{"formula": "bare (100)-oriented silicon surface with asymmetric dimers in a primitive (2×2) pattern", "case": "F atom (bonded to Ta; F-Ta 1.88 Å; one of 3 alike) of intact adsorbed TaF5, areal coverage of 0.85 per square nanometer", "xc": "PBEsol ΔSCF on r2SCAN+rVV10 geometries", "remark": "not checked against measurements; partly dissociated, with a bond stretched by over 18%; less sure, as electrons probably drifted into a level that the hole pulls down", "F 1s binding energy shift vs. Ta-bonded F in gaseous TaF₅ (F–Ta bond length 1.84 Å) [eV]": -2.90}